Calculated properties

1. SrB2O4 (P21/c): a search for surface states (r2SCAN) (remark: may differ on a face or cut of like energy) computed semilocal surface band gap 5.56 eV